Calculated properties

* Be3HgTe3S (R3m): MACE-MPA-0 (machine-learned potential) formation energy -0.3 eV/atom